Q: What does r2SCAN+rVV10 give for amorphous Ge₅₀As₁₄Te₂₆Se₁₀ (remark: a learned potential made the glass; its conductivities tend to be high)?
A: The minimum thermal conductivity κ_min at 300 K from the Cahill model is 0.36 W m⁻¹ K⁻¹, the κ_min (Cahill-Pohl, high-T limit) is 0.37 W m⁻¹ K⁻¹, the v_L is 2.90 km/s and the S-wave velocity is 1.63 km/s.

Task: estimate the r2SCAN+rVV10 result for amorphous C₆₃H₁₈Si₁₃N₆ (density 2.643 g/cm³) (remark: a learned potential made the glass; the glass is under strong stress).
Answer: minimum thermal conductivity κ_min at 300 K from the Cahill model 1.9 W m⁻¹ K⁻¹, κ_min (Cahill-Pohl, high-T limit) 3.5 W m⁻¹ K⁻¹, v_L 11.5 km/s and S-wave velocity 6.55 km/s

Task: estimate the r2SCAN+rVV10 result for amorphous Si₈₅H₈C₇ (density 2.114 g/cm³) (remark: a learned potential made the glass).
Answer: minimum thermal conductivity κ_min at 300 K from the Cahill model 1.0 W m⁻¹ K⁻¹, κ_min (Cahill-Pohl, high-T limit) 1.2 W m⁻¹ K⁻¹, v_L 7.22 km/s and S-wave velocity 4.36 km/s

Task: estimate the r2SCAN+rVV10 result for amorphous 45.4ZnO–22Al₂O₃–19.9In₂O₃–12.8SnO₂ (mol%) (remark: a learned potential made the glass).
Answer: minimum thermal conductivity κ_min at 300 K from the Cahill model 1.0 W m⁻¹ K⁻¹, κ_min (Cahill-Pohl, high-T limit) 1.1 W m⁻¹ K⁻¹, v_L 5.48 km/s and S-wave velocity 2.78 km/s

Task: estimate the r2SCAN+rVV10 result for amorphous 40.4Bi₂O₃–35.1Al₂O₃–24.6TeO₂ (mol%) (remark: a learned potential made the glass).
Answer: minimum thermal conductivity κ_min at 300 K from the Cahill model 0.65 W m⁻¹ K⁻¹, κ_min (Cahill-Pohl, high-T limit) 0.69 W m⁻¹ K⁻¹, v_L 3.56 km/s and S-wave velocity 1.99 km/s

Task: estimate the r2SCAN+rVV10 result for amorphous 72SiO₂–8.6Al₂O₃–13.7SrO–5.7Li₂O (mol%) (remark: a learned potential made the glass).
Answer: minimum thermal conductivity κ_min at 300 K from the Cahill model 1.0 W m⁻¹ K⁻¹, κ_min (Cahill-Pohl, high-T limit) 1.1 W m⁻¹ K⁻¹, v_L 5.53 km/s and S-wave velocity 3.22 km/s

Q: What does r2SCAN+rVV10 give for amorphous Al53La38Zr9 oxide (remark: a learned potential made the glass)?
A: The minimum thermal conductivity κ_min at 300 K from the Cahill model is 0.96 W m⁻¹ K⁻¹, the κ_min (Cahill-Pohl, high-T limit) is 1.1 W m⁻¹ K⁻¹, the v_L is 5.48 km/s and the S-wave velocity is 2.85 km/s.

Q: What does r2SCAN+rVV10 give for amorphous Ga13Se87 (remark: a learned potential made the glass; its conductivities tend to be high)?
A: The minimum thermal conductivity κ_min at 300 K from the Cahill model is 0.27 W m⁻¹ K⁻¹, the κ_min (Cahill-Pohl, high-T limit) is 0.27 W m⁻¹ K⁻¹, the v_L is 2.20 km/s and the S-wave velocity is 1.20 km/s.